Formula; Space group; System; Method; Remark; Near-Fermi-level density of states (DOS, window half-width ≈ 0.2 eV) [states/eV per atom]; Degree of spin polarisation around E_F [%]
(11-20) RhCo surface; P-6m2, No. 187; 5.2-Å-thick slab; PBEsol; doubtful; 1.451; -38.16